Simulation summary

formula  system  method  remark  Arrhenius activation energy Ea,des for desorption of the intact molecule, T = 250 °C [eV]  log10 of the prefactor of molecular desorption in s⁻¹ at 250 °C  log10 k_des (k_des in s⁻¹) for desorption of the intact molecule at 150 °C  log10 k_des (k_des in s⁻¹) for desorption of the intact molecule at 250 °C  log10 k_des (k_des in s⁻¹) for desorption of the intact molecule at 350 °C  log10 k_des (k_des in s⁻¹) for desorption of the intact molecule at 450 °C
bare amorphous HfO2  (cyclopentadienyl)tris(dimethylamido)hafnium adsorbed, 1.19 nm² cell  transition-state theory on r²SCAN+rVV10  crowded by its periodic images; one patch of a glass that a learned potential made  2.99  23.8  -11.9  -5.1  -0.4  2.9